Computed values

Cu2PbTiSe4 (I-4) / DFT-PBE / E_f: -0.5 eV per atom
ordered In0.6Al0.4P0.2Sb0.8 (R3m, rhombohedral) / LAK (remark: doubtful: it includes the strain energy of another functional's geometry) / E_f: -0.2 eV per atom
Fe2LaCeSi2 (P4mm, tetragonal) / MS2 (remark: doubtful: it includes the strain energy of another functional's geometry) / E_f: -0.5 eV per atom
ZrHf2C3 (I4/mmm, tetragonal) / PET-MAD-S 1.6 (machine-learned potential) / E_f: -1.1 eV per atom
Al6Pt2NiRu3 (Cmmm, orthorhombic) / DFT-PBEsol / E_f: -0.8 eV per atom
PbV6Ge (P-6m2, hexagonal) / PET-OMAD-S (machine-learned potential) / E_f: 0.0 eV per atom
ReNbSTe3 (P3m1, trigonal) / PET-OMat-S (machine-learned potential) (remark: doubtful: it includes the strain energy of another functional's geometry) / E_f: -0.2 eV per atom
rutile VO2 (P42/mnm) / LAK (remark: doubtful: it includes the strain energy of another functional's geometry) / E_f: -2.7 eV per atom; vs observed: formation enthalpy = -713 kJ/mol (tetragonal)
Ti3NbSi4 (Pmmm, orthorhombic) / DFT-PBEsol / E_f: -0.6 eV per atom
Ta2ZrN3 (P-6m2) / DFT-PBEsol / E_f: -1.2 eV per atom
ordered Ga0.5Al0.5N (R3m, rhombohedral), R3m order with 12% unlike pairs / SevenNet-0 (machine-learned potential) / E_f: -1.0 eV per atom
WP2 (Pa-3) / PET-OMAD-S (machine-learned potential) / E_f: 0.4 eV per atom
ordered LiTa0.5Nb0.5O3 (R-3, rhombohedral) / DFT-PBEsol / E_f: -2.7 eV per atom
ordered WSe0.5Te1.5 (P-3m1, trigonal) / DFT (LDA) (remark: doubtful: it includes the strain energy of another functional's geometry) / E_f: -0.2 eV per atom
Cr2Nb2CN (P4mm, tetragonal) / DFT-PBE (remark: doubtful: it includes the strain energy of another functional's geometry) / E_f: -0.6 eV per atom
Ir2NbHfO8 (C2/m, monoclinic) / DFT-PBE / E_f: -1.9 eV per atom